tantalum disulfide in R3̄m, no. 166, atomically thin sheet, number of layers: 4 by PBE+D3(BJ) -> average distance from each atom to its closest neighbor 2.467 Å, geometric thickness (center to center of the outermost atoms) 20.91 Å, mean interlayer distance 5.939 Å
matlockite PbFCl in P4/nmm, no. 129, (1 0 0) surface, d_slab = 4.0 Å by LDA -> average distance from each atom to its closest neighbor 2.451 Å, vertical distance between the film's topmost and bottommost nuclei 2.401 Å, minimum interatomic distance 2.282 Å
ZnCu₃ in R3̄m, no. 166, (112̄0) surface, d_slab = 5.1 Å by LDA -> average distance from each atom to its closest neighbor 2.417 Å, vertical distance between the film's topmost and bottommost nuclei 3.913 Å, minimum interatomic distance 2.401 Å
MgZnTe2 in P3m1, (11-20) surface, 6.6 Å film by GGA-PBEsol -> average distance from each atom to its closest neighbor 2.633 Å, vertical distance between the film's topmost and bottommost nuclei 4.901 Å, minimum interatomic distance 2.563 Å
TaAlCSi in R3m, no. 160, (112̄0) surface, d_slab = 9.2 Å by GGA-PBE -> average distance from each atom to its closest neighbor 2.172 Å, vertical distance between the film's topmost and bottommost nuclei 7.884 Å, minimum interatomic distance 1.989 Å
titanium monosilicide in Cmmm, no. 65, (1 0 0) surface, d_slab = 9.0 Å by GGA-PBEsol -> average distance from each atom to its closest neighbor 2.616 Å, vertical distance between the film's topmost and bottommost nuclei 7.306 Å, minimum interatomic distance 2.587 Å
In2O3 in C2/c, (001) surface, 7.9 Å film by GGA-PBEsol -> average distance from each atom to its closest neighbor 2.032 Å, vertical distance between the film's topmost and bottommost nuclei 6.928 Å, minimum interatomic distance 1.937 Å
ditantalum nitride in P3̄1m, no. 162, (101̄0) surface, d_slab = 4.6 Å by GGA-PBEsol -> average distance from each atom to its closest neighbor 2.036 Å, vertical distance between the film's topmost and bottommost nuclei 2.958 Å, minimum interatomic distance 2.002 Å
tin antimonide in P4/mmm, no. 123, (1 0 0) surface, d_slab = 9.3 Å by GGA-PBE -> average distance from each atom to its closest neighbor 2.997 Å, vertical distance between the film's topmost and bottommost nuclei 6.055 Å, minimum interatomic distance 2.966 Å
barium disilicide in P6/mmm, no. 191, (112̄0) surface, d_slab = 4.1 Å by GGA-PBEsol -> average distance from each atom to its closest neighbor 2.681 Å, vertical distance between the film's topmost and bottommost nuclei 2.461 Å, minimum interatomic distance 2.284 Å
PdCo₆ in C2/m, no. 12, (1 0 0) surface, d_slab = 7.8 Å by GGA-PBEsol -> average distance from each atom to its closest neighbor 2.355 Å, vertical distance between the film's topmost and bottommost nuclei 7.186 Å, minimum interatomic distance 2.261 Å
AuCoMg₄Li₂ in R3̄m, no. 166, (112̄0) surface, d_slab = 9.0 Å by GGA-PBEsol -> average distance from each atom to its closest neighbor 2.663 Å, vertical distance between the film's topmost and bottommost nuclei 7.184 Å, minimum interatomic distance 2.559 Å
NiCoSe₄ in P2/m, no. 10, (1 1 0) surface, d_slab = 8.7 Å by GGA-PBEsol -> average distance from each atom to its closest neighbor 2.332 Å, vertical distance between the film's topmost and bottommost nuclei 7.096 Å, minimum interatomic distance 2.264 Å
IrNbSi in Pnma, no. 62, (0 0 1) surface, d_slab = 3.6 Å by GGA-PBEsol -> average distance from each atom to its closest neighbor 2.438 Å, vertical distance between the film's topmost and bottommost nuclei 2.285 Å, minimum interatomic distance 2.328 Å
hexagonal close-packed yttrium, (0001) surface, d_slab = 16.7 Å by GGA-PBEsol -> average distance from each atom to its closest neighbor 3.444 Å, vertical distance between the film's topmost and bottommost nuclei 13.88 Å, minimum interatomic distance 3.426 Å
Ta2BP in R-3m, (11-20) surface, 6.7 Å film by GGA-PBEsol -> average distance from each atom to its closest neighbor 2.260 Å, vertical distance between the film's topmost and bottommost nuclei 5.617 Å, minimum interatomic distance 2.156 Å
B20 RuGe in P2₁3, no. 198, (0 0 1) surface, d_slab = 7.2 Å by GGA-PBEsol -> average distance from each atom to its closest neighbor 2.467 Å, vertical distance between the film's topmost and bottommost nuclei 5.687 Å, minimum interatomic distance 2.457 Å
gold, (311) thin film, ca. 12 Å thick, outermost gold exchanged for aluminum by GGA-PBE -> average distance from each atom to its closest neighbor 2.703 Å, geometric thickness (center to center of the outermost atoms) 10.43 Å, substituent–host NN distance in the slab 2.568 Å
SiGeO₄ in Cmmm, no. 65, (0 1 0) surface, d_slab = 6.2 Å by GGA-PBE -> average distance from each atom to its closest neighbor 1.801 Å, vertical distance between the film's topmost and bottommost nuclei 5.655 Å, minimum interatomic distance 1.705 Å
rock-salt zirconium nitride, (0 0 1) surface, d_slab = 15.9 Å by GGA-PBEsol -> average distance from each atom to its closest neighbor 2.233 Å, vertical distance between the film's topmost and bottommost nuclei 13.74 Å, minimum interatomic distance 2.142 Å
PtNiGe2 in P21/m, (010) surface, 7.2 Å film by GGA-PBEsol -> average distance from each atom to its closest neighbor 2.366 Å, vertical distance between the film's topmost and bottommost nuclei 5.530 Å, minimum interatomic distance 2.304 Å
β-GaAlO3 in C2/m, (001) surface, 16.8 Å film by GGA-PBE -> average distance from each atom to its closest neighbor 1.846 Å, vertical distance between the film's topmost and bottommost nuclei 15.54 Å, minimum interatomic distance 1.777 Å
WSnS2Te2 in Imm2, (110) surface, 5.4 Å film by GGA-PBEsol -> average distance from each atom to its closest neighbor 2.491 Å, vertical distance between the film's topmost and bottommost nuclei 5.452 Å, minimum interatomic distance 2.241 Å
Hg₂SeTe in P3m1, no. 156, (112̄0) surface, d_slab = 6.7 Å by GGA-PBEsol -> average distance from each atom to its closest neighbor 2.648 Å, vertical distance between the film's topmost and bottommost nuclei 4.969 Å, minimum interatomic distance 2.585 Å